Computed values

crystal, system, theory, lattice constant a [Å], mean distance from the doped site to its 12 nearest neighbours [Å], change in volume per atom [%]
Cr3Si-type Mo3Al, "Ru(Al), 1 in every 8 substituted", PBE, 4.974, 2.778, 0.213